aqueous species NiCl4(H2O)2⁻, octahedral, S = 1/2; B3LYP-D4/C-PCM with no outer waters; smallest bond length between Ni and Cl 2.275 angstrom; longest Ni–Cl bond length 2.287 angstrom; d(Ni–OH2) 2.181 angstrom